Calculated properties

At the LAK ΔSCF on r2SCAN geometries level, the nearest metal to an H on metal at an O vacancy holding two H (charge 0) in amorphous In-Ga-Zn-O (In:Ga:Zn = 2:3:1) (remark: not checked against measurements; a learned potential made the glass; some sites include a lasting rearrangement of the glass) shows a shift in In 3d core-electron binding energy (ΔCEBE) from the In average of the film without defects, maximum of 5 indium sites of 0.18 eV and a dispersion (1 s.d.) of indium 3d core-level shifts among the 5 such sites occupied by indium of 0.18 eV.
At the LAK ΔSCF on r2SCAN geometries level, an In atom (neighbours O at 2.03, 2.10, 2.10, 2.20 and 2.34 Å; nearest metal Ga at 3.19 Å; 2.36 Å from the defect) at an O vacancy (charge +2; the missing O was bonded to 2 In and 2 Ga; nearest metals Ga at 2.2 Å, Ga at 2.3 Å, In at 2.3 Å, In at 2.4 Å and Ga at 3.6 Å) in a-In-Ga-O (cation ratio In:Ga = 3:1) (remark: not checked against measurements; a learned potential made the glass; without the cell's charged background, about 0.2 eV higher per unit of positive charge) shows an In 3d binding energy relative to the average for indium in the defect-free film of 0.46 eV.